Computed values

compound  system  functional  remark  per-atom energy with the bulk metal as zero [eV]
Ru_3 on Si(100)-(2×1) fully terminated by Cl at one Cl per dimer atom  putative ground state, reactive adsorption included  r²SCAN+rVV10  this method missed its lab check; may include a change of the surface itself; an atom lies within the surface; it reacts with the surface, and a lower structure may well be missing  1.04